DFT results

rev-vdW-DF2 gives the (11-20) surface plane of manganese monoantimonide in P6_3/mmc (8.0 Å thick) a density of states within about 0.4 eV of the Fermi level of 0.783 states/eV per atom, a spin polarisation near the Fermi level of -23.75 % and a largest spin moment on one atom of 3.325 μB.

PBE+D3 gives CuPt-ordered Ga2AsSb in R3m (remark: doubtful) a density of states within about 0.4 eV of the Fermi level of 0.036 states/eV per atom.

LDA gives a neutral missing tungsten atom (V_W) in WNbS2Se2 in P3m1 (simulation box of 24 atoms) a density of states within about 0.4 eV of the Fermi level of 0.658 states/eV per atom.

r²SCAN gives NbTaAsP in Cm ((010) biaxial strain ε∥ = -0.75%, ordered-cell indexing) a density of states within about 0.4 eV of the Fermi level of 0.206 states/eV per atom.

GGA-PBEsol predicts that Si substituting for P (4-fold site) in AlB2P2As in Cm (under +3% of biaxial strain in the (10-10) plane (on the ordered crystal's own axes), 1 in 8) has a density of states within about 0.4 eV of the Fermi level of 0.192 states/eV per atom.

r2SCAN+rVV10 gives SiSn in Cm a density of states within about 0.4 eV of the Fermi level of 0.094 states/eV per atom.

GGA-PBE gives W substituting for Fe in Li2FeTe2 in P-4m2 (25% W) (remark: not the ground state) a density of states within about 0.4 eV of the Fermi level of 0.535 states/eV per atom, a spin polarisation near the Fermi level of -91.49 %, a net spin moment of the cell of 8 μB and a largest spin moment on one atom of 3.008 μB.

GGA-PBEsol predicts that Pb substituting for Al in ScAl2As3 in P-6m2 (12.5% Pb) has a density of states within about 0.4 eV of the Fermi level of 0.344 states/eV per atom.

GGA-PBEsol gives silicon at the phosphorus position (Si_P) in Ga4N3P in P3m1 (1/4 substitution) (remark: doubtful) a density of states within about 0.4 eV of the Fermi level of 0.079 states/eV per atom.

GGA-PBE predicts that Cl substituting for O (site 2 of 2) in CaCo4O8 in R-3m (1 in 16) (remark: doubtful) has a density of states within about 0.4 eV of the Fermi level of 0.499 states/eV per atom, a spin polarisation near the Fermi level of -30.62 % and a net spin moment of the cell of 1.765 μB.

LDA gives iodine at the tellurium position (I_Te) (next to 3 W) in WTaSe2Te2 in P3m1 (12.5% I substitution) a density of states within about 0.4 eV of the Fermi level of 0.450 states/eV per atom.

r²SCAN gives gallium at the silicon position (Ga_Si) (site 6 of 7) in Si7C3Ge4 in Imm2 (14.3% Ga substitution) a density of states within about 0.4 eV of the Fermi level of 0.118 states/eV per atom.